Simulation summary

Within HSE06@PBE, the (110) zincblende boron nitride surface (12.8 Å thick film) is found to have an ionisation energy of 7.6 eV.

Within PBE+D3(BJ), an ultrathin sheet of MoSTe (space group Cm) (thickness of 2 layers) (remark: doubtful) is found to have an ionisation energy of 4.5 eV.